DFT results

crystal, system, theory, remark, result
near-interface carbon interstitial in SiO2/4H-SiC(1-100), "3.9 Å into the 4H-SiC from interface 1, bonded to 1 C + 2 Si at charge +2, bonded to 1 C + 3 Si at charge -2", HSE, one site in one model; this method missed its lab check, "Fermi level above the 4H-SiC VBM at which charge states +2 and +1 have equal formation energy 0.81 eV; +2/+1 defect level measured down from the conduction-band bottom of 4H-SiC 2.32 eV; trap energy ET − EV for the +2/+1 transition, with respect to the a-SiO2 valence band 2.97 eV; energy from the +2/+1 transition level up to the amorphous SiO2 CBM 4.50 eV; Fermi level above the 4H-SiC VBM at which charge states +1 and 0 have equal formation energy 1.38 eV; +1/0 defect level measured down from the conduction-band bottom of 4H-SiC 1.75 eV"
near-interface hydrogen interstitial in Al2O3/4H-SiC(0001), "1.2 Å into the amorphous Al2O3 from interface 1, the Si face, (0001), of 4H-SiC against Al2O3, bonded to 1 O at charge +1, bonded to 2 Al at charge -1", HISS, one site in one model; the glass itself may hold the carrier; includes a wider rearrangement of the stack; its depth differs with its charge; the same calculation in HSE06 missed its lab check, Fermi level above the 4H-SiC VBM at which charge states +1 and -1 have equal formation energy 2.89 eV